Simulation summary

* CrF₆InSc [C2, #5]: SevenNet-l3i5 (machine-learned potential) Voigt–Reuss–Hill shear modulus 10.61 GPa, E_Hill 28.19 GPa, ν_H 0.328, longitudinal sound speed in the polycrystalline material 3.571 km s⁻¹, isotropic aggregate V_S 1.806 km s⁻¹, Debye temperature (elastic) 228.0 K